DFT results

When heavily Ga-doped ZnO (P6₃mc) at a doping level of 8.8×10²⁰ cm⁻³ (2.08% of Zn replaced) (periodic array of neutral dopants, at the undoped r2SCAN lattice) is calculated with r²SCAN (remark: the same calculation in HSE06 missed its lab check), the change from spin-orbit coupling in the optical effective mass (undoped host with as many electrons in rigid bands) is 0.0 %.
When P-doped 2H-MoSe2 (P63/mmc) with 1.56% of Se sites substituted (5.0×10²⁰ cm⁻³) (bulk layered crystal, periodic array of neutral dopants, at the undoped r2SCAN+rVV10 lattice) is calculated with r2SCAN on r2SCAN+rVV10 geometries (remark: the same calculation in HSE06 missed its lab check), the change from spin-orbit coupling in the optical effective mass (undoped host with as many holes in rigid bands) is 0.0 %.
When heavily In-doped ZnO (P6₃mc) at a doping level of 8.8×10²⁰ cm⁻³ (2.08% of Zn replaced) (periodic array of neutral dopants, at the undoped r2SCAN lattice) is calculated with r²SCAN (remark: the same calculation in HSE06 missed its lab check), the change from spin-orbit coupling in the optical effective mass (undoped host with as many electrons in rigid bands) is 0.0 %.
We ran r²SCAN on SiGe (F-43m) with In on 0.926% of the Ge sites (2.2×10²⁰ cm⁻³) (ordered alloy, periodic array of neutral dopants, at the undoped r2SCAN lattice) (remark: the same calculation in HSE06 missed its lab check) and found that its change from spin-orbit coupling in the optical effective mass (undoped host with as many holes in rigid bands) is 18 %.
When In2O3 (Ia-3) doped with hafnium to 9.5×10²⁰ cm⁻³ (3.12% of the indium sites) (periodic array of neutral dopants, site beside 6 O, at the undoped r2SCAN lattice, site symmetry 2) is calculated with r²SCAN (remark: the same calculation in HSE06 missed its lab check; another form is close in energy, and other methods may prefer it), the change from spin-orbit coupling in the optical effective mass (undoped host with as many electrons in rigid bands) is 0.0 %.
We ran r²SCAN on silicon (space group Fd-3m) substitutionally doped with aluminum to 7.7×10²⁰ atoms/cm³ (1.56 atomic percent) (periodic array of neutral dopants, at the undoped r2SCAN lattice) (remark: the same calculation in HSE06 missed its lab check) and found that its change from spin-orbit coupling in the optical effective mass (undoped host with as many holes in rigid bands) is 2 %.
We ran r2SCAN on r2SCAN+rVV10 geometries on As-doped 2H-WSe2 (P63/mmc) with 1.56% of Se sites substituted (5.0×10²⁰ cm⁻³) (bulk layered crystal, periodic array of neutral dopants, at the undoped r2SCAN+rVV10 lattice) (remark: the same calculation in HSE06 missed its lab check) and found that its change from spin-orbit coupling in the optical effective mass (undoped host with as many holes in rigid bands) is -17 %.
We ran r²SCAN on bulk SiGe (F-43m) in which 1.56% of the silicon sites are occupied by phosphorus (impurity density 3.7×10²⁰ cm⁻³) (ordered alloy, periodic array of neutral dopants, at the undoped r2SCAN lattice) (remark: the same calculation in HSE06 missed its lab check) and found that its change from spin-orbit coupling in the optical effective mass (undoped host with as many electrons in rigid bands) is 0.0 %.
When bulk SiGe (F-43m) in which 3.7% of the silicon sites are occupied by phosphorus (impurity density 8.7×10²⁰ cm⁻³) (ordered alloy, periodic array of neutral dopants, at the undoped r2SCAN lattice) is calculated with r²SCAN (remark: the same calculation in HSE06 missed its lab check), the change from spin-orbit coupling in the optical effective mass (undoped host with as many electrons in rigid bands) is 0.0 %.